1. orthorhombic InB3AsBi3 (space group Amm2): HISS (remark: doubtful: the gap is so narrow that the bands may be inverted) electron band mass 0.04 m_e
2. monoclinic CaYAgS3 (space group C2/m): r2SCAN+D3(BJ)-ATM electron band mass 0.43 m_e
3. monoclinic SrCaGe2Se4 (space group P2/m), -1.2% biaxial strain parallel to (001): DFT (PBEsol) mean atomic volume 24.5 Å³/atom
4. TiNb2Pt (space group P42/mmc): DFT (PBEsol) B_0 209 GPa
5. trigonal Bi4As2S3 (space group P-3m1): r2SCAN+D3(BJ) electron band mass 0.13 m_e
6. Ru5Pt (space group P-6m2): HSE06 hybrid DFT calculated bandgap 0.00 eV
7. Na2Rh (space group Fm-3m), at 1 GPa: r2SCAN meta-GGA (remark: doubtful; without LO-TO splitting) highest-frequency Γ mode without LO–TO splitting 169 cm^-1
8. monoclinic KNaTl2O2 (space group Cm): r2SCAN meta-GGA calculated smallest direct gap 2.007 eV